DFT results

CdNaCs₂F₆ [Fm-3m, no. 225], +3.6% biaxial strain in the (001) plane, other dimensions held by PBEsol -> electronic density of states near the Fermi level (within about 0.2 eV) 0.882 states/eV per atom, strain-induced change in total energy 10.61 meV atom⁻¹, mean in-plane stress (negative in compression) 2.381 GPa